LuAu2 (space group I4/mmm) by LDA (remark: doubtful: it includes the strain energy of another functional's geometry) -> ΔHf -0.88 eV/atom